First-principles data

* AlBeCuO₃ [R3m, rhombohedral], temperature: 300, grain: 20: Boltzmann equation in r2SCAN orientation-averaged phonon thermal conductivity at 300 K from r²SCAN Boltzmann transport calculations 69.54 W/mK, 300 K lattice thermal conductivity (LTC) in the lowest-κ direction from r2SCAN Boltzmann transport calculations 61.39 W/mK, max-to-min anisotropy ratio of the phonon thermal conductivity at 300 K from r²SCAN BTE calculations 1.20, average phonon linewidth-to-frequency ratio at 300 K from the Boltzmann transport equation with r2SCAN 1.00 %, Wigner coherence term as a fraction of the total lattice thermal conductivity at 300 K (r2SCAN, Boltzmann transport) 0.34 %, r2SCAN orientationally averaged lattice thermal conductivity κ_lat for 20 nm grains at 300 K 17.6 W/mK
* Nb₄NiZr₄ [Cmc2₁, orthorhombic]: r2SCAN bulk modulus 128 GPa
* Be₂CaPt₂ [I4/mmm, tetragonal]: r2SCAN shear modulus 64 GPa, tensile modulus 156 GPa
* B₂O₃-I: r2SCAN bulk modulus 51 GPa [lab value: B2O3 (amorphous): bulk modulus = 12.1 GPa (293 K)]
* Pt₃Se₄ [R-3m, rhombohedral]: r2SCAN transport spin polarisation Pt (negative for minority spin) 0.00 %, ωp,min over all directions 2.72 eV, ħω_p (largest principal component) 4.51 eV, product of bulk resistivity and electron mean free path 19.8 10⁻¹⁶ Ω m², best-axis ρλ product 15.7 10⁻¹⁶ Ω m², resistivity–mean free path product along the least favorable axis 41.6 10⁻¹⁶ Ω m²
* AuO₂Sc [R-3m, rhombohedral]: HSE06 ΔEf -2.32 eV per atom
* HfN₂Ta₂ [R-3m, rhombohedral]: r2SCAN total magnetic moment per atom 0.00 μB/atom
* In₂S₅Zr [P-3m1, trigonal]: HSE06 limited density-of-states mass md for electrons with the HSE06 hybrid functional 0.65 m₀
* Ag2ZnSnS4 [I-4]: r2SCAN+rVV10 total magnetic moment per atom 0.00 μB/atom
* As₂BiSc₃ [P-3m1, trigonal]: r2SCAN ΔEf -1.32 eV per atom
* O₁₆Se₇Sr₂ [P1, triclinic]: HSE06 calculated minimum direct energy gap 4.73 eV, calculated band gap with SOC 4.63 eV
* BaClF₃Zn [Cmc2₁, orthorhombic]: r2SCAN density ρ 4.79 g/cm^3, energy relative to the most stable decomposition products 43 meV per atom, E_coh 4.32 eV per atom
* BiRbSb [C2/m, monoclinic]: r2SCAN (remark: with spin-orbit coupling) energy relative to the most stable decomposition products 66 meV per atom
* InGa2N3 [Cc]: r2SCANh calculated minimum direct energy gap 1.97 eV, calculated band gap with SOC 1.96 eV, density ρ 6.55 g/cm^3, energy relative to the most stable decomposition products 26 meV per atom
* C₄Hf₁₂Mg₃N₁₂Y [Im-3m, cubic]: r2SCAN density ρ 11.11 g/cm^3, energy relative to the most stable decomposition products 16 meV per atom, E_coh 7.08 eV per atom, electronic density of states at the Fermi level N(EF) 0.13 per eV per atom
* FeMnPt₂ [Pmmm, orthorhombic]: r2SCAN density ρ 14.55 g/cm^3, energy relative to the most stable decomposition products 15 meV per atom, E_coh 5.34 eV per atom, electronic density of states at the Fermi level N(EF) 0.47 per eV per atom